Task: estimate the r2SCAN meta-GGA result for the (100) surface plane of La5Si3O (space group I4/mcm) (outermost layer 2 La, subsurface Si).
Answer: workfunction 2.22 eV

Q: What does r2SCAN meta-GGA give for the (010) surface of Sc2CrC3 (space group Pbam) (ending in C over Sc)?
A: The workfunction is 3.65 eV.

Task: estimate the r2SCAN meta-GGA result for the (10-11) surface of La3Pt4 (space group R-3) (ending in La over Pt and Pt).
Answer: workfunction 2.84 eV

Q: What does r2SCAN meta-GGA give for the (001) surface of Ti5N2 (space group C2/c) (ending in Ti over Ti and N)?
A: The workfunction is 2.94 eV.

Task: estimate the r2SCAN meta-GGA result for the (10-11) surface plane of MnSn (space group P6/mmm) (outermost layer Sn, subsurface MnSn).
Answer: workfunction 4.59 eV

Q: What does r2SCAN meta-GGA give for the (01-12) surface plane of V2Fe3Ge2 (space group R3m) (outermost layer half a layer of Fe, subsurface 2 V)?
A: The workfunction is 4.05 eV.

Task: estimate the r2SCAN meta-GGA result for the (101) surface plane of Sc2Mg2Ag (space group I4/mmm) (outermost layer half a layer of Ag, subsurface Mg).
Answer: workfunction 3.62 eV

Task: estimate the r2SCAN meta-GGA result for the (001) surface plane of ZrCuSn2 (space group P4/nmm) (outermost layer Zr, subsurface Sn).
Answer: workfunction 3.65 eV

Task: estimate the r2SCAN meta-GGA result for the (001) surface plane of SmPt2Si2 (space group P4/nmm) (outermost layer half a layer of Sm, subsurface Si).
Answer: workfunction 2.32 eV

Q: What does r2SCAN meta-GGA give for the (010) surface plane of Co3Ga (space group Pmmn) (outermost layer half a layer of Co, subsurface CoGa)?
A: The workfunction is 4.57 eV.

Task: estimate the r2SCAN meta-GGA result for the (103) surface plane of Fe2Al3 (space group I4/mmm) (outermost layer half a layer of Al, subsurface Fe).
Answer: workfunction 4.28 eV

Q: What does r2SCAN meta-GGA give for the (100) surface plane of YRh4B4 (space group P4_2/nmc) (outermost layer B, subsurface half a layer of Rh and YRh2B2)?
A: The workfunction is 4.17 eV.

Q: What does r2SCAN meta-GGA give for the (011) surface of Y3Ag3Ga8 (space group Immm) (ending in Ga over Ga and Y)?
A: The workfunction is 4.11 eV.

Q: What does r2SCAN meta-GGA give for the (111) surface plane of half-Heusler VFeSb (outermost layer Sb, subsurface Fe)?
A: The workfunction is 4.90 eV.

Task: estimate the r2SCAN+rVV10 result for the (10-11) surface of Ba5Sb3 (space group P63/mcm) (ending in half a plane of Ba over Sb, Ba, BaSb, Ba, Sb, 2 Ba and Sb).
Answer: workfunction 2.58 eV

Task: estimate the r2SCAN meta-GGA result for the (001) surface plane of SrIrGa (space group P4/nmm) (outermost layer Sr, subsurface Ga).
Answer: workfunction 2.28 eV

Task: estimate the r2SCAN meta-GGA result for the (10-10) surface plane of Co2AlSi2 (space group P-3m1) (outermost layer Al, subsurface CoSi).
Answer: workfunction 3.92 eV

Task: estimate the r2SCAN meta-GGA result for the (101) surface of SrIrIn5 (space group P4/mmm) (ending in half a plane of Sr over In).
Answer: workfunction 2.98 eV

Q: What does r2SCAN meta-GGA give for the (111) surface plane of GeSi7 (space group P-43m) (outermost layer GeSi3, subsurface 4 Si)?
A: The workfunction is 4.62 eV.

Task: estimate the r2SCAN meta-GGA result for the (10-11) surface plane of EuAg5 (space group P6/mmm) (outermost layer half a layer of Ag, subsurface EuAg2).
Answer: workfunction 3.46 eV

Q: What does r2SCAN+rVV10 give for the (110) surface of antiperovskite Sr3SnO (space group Pm-3m) (ending in half a plane of Sr over SrSnO)?
A: The workfunction is 1.83 eV.

Task: estimate the r2SCAN meta-GGA result for the (001) surface of Sc5Ge2Te2 (space group Cmce) (ending in 2 Sc over Ge).
Answer: workfunction 2.95 eV

Task: estimate the r2SCAN+rVV10 result for the (10-11) surface plane of Y8SiTe4Se3 (space group R-3m) (outermost layer half a layer of Y, subsurface TeSe2 (out of Te2Se2), 2 Y and 2 Y).
Answer: workfunction 2.24 eV

Q: What does r2SCAN meta-GGA give for the (001) surface plane of EuRhGe3 (space group I4mm) (outermost layer half a layer of Eu, subsurface Ge)?
A: The workfunction is 3.08 eV.